[GGA-PBEsol] hexagonal RbVBr3 (space group P6_3/mmc): maximum spin magnetic moment on a single atom = 2.590 μB [lab value: ordered moment 1.53 μB (for V, neutron diffraction)]
[HLE16] (11-20) rhombohedral La2ZnCrO6 surface (space group R-3), d_slab = 11.1 Å: maximum spin magnetic moment on a single atom = 3.159 μB
[GGA-PBEsol] inverse trirutile Cr2WO6 (space group P42/mnm), (100) surface, 9.1 Å film (remark: not the ground state): maximum spin magnetic moment on a single atom = 2.423 μB
[HSE06] rhombohedral RbGdO2 (space group R-3m): maximum spin magnetic moment on a single atom = 6.939 μB
[HISS] orthorhombic RbVSe2 (space group Fddd): maximum spin magnetic moment on a single atom = 1.906 μB
[r²SCAN] monoclinic Na2TlFeO4 (space group P2/m): maximum spin magnetic moment on a single atom = 4.053 μB
[SCAN] monoclinic H4MnO2Cl2 (space group C2/m) (remark: not the ground state): maximum spin magnetic moment on a single atom = 4.545 μB
[PBEsol+D3(BJ)] (100) monoclinic Ca2CuF8 surface (space group C2/m), d_slab = 4.4 Å: maximum spin magnetic moment on a single atom = 0.481 μB
[HSEsol] monoclinic NpSe3 (space group P2_1/m), atomically thin sheet, number of layers: 1: maximum spin magnetic moment on a single atom = 3.093 μB
[optB88-vdW] SrLa2RuO6 (space group R-3): maximum spin magnetic moment on a single atom = 1.398 μB
[r²SCAN] TiMnO4 (space group I-4m2), (100) surface, 3.7 Å film: maximum spin magnetic moment on a single atom = 2.769 μB
[B3LYP] monoclinic KFeAgF6 (space group C2), neutral vacancy on the F sublattice (VF) (site 3 of 3), 27-atom supercell: maximum spin magnetic moment on a single atom = 4.156 μB
[HISS] tetragonal Mg4MnSTe4 (space group I-4): maximum spin magnetic moment on a single atom = 4.604 μB
[HSE12s] (100) tetragonal Cs2MoOCl5 surface (space group I4mm), d_slab = 7.2 Å: maximum spin magnetic moment on a single atom = 0.505 μB
[HSE06] BaGdO3 (space group R-3c), (10-10) surface, 3.6 Å film: maximum spin magnetic moment on a single atom = 6.871 μB
[r²SCAN] wolframite-type MgMoO4, Zr incorporated on the Mg sublattice (ZrMg), 1-in-4 replacement (remark: doubtful): maximum spin magnetic moment on a single atom = 0.513 μB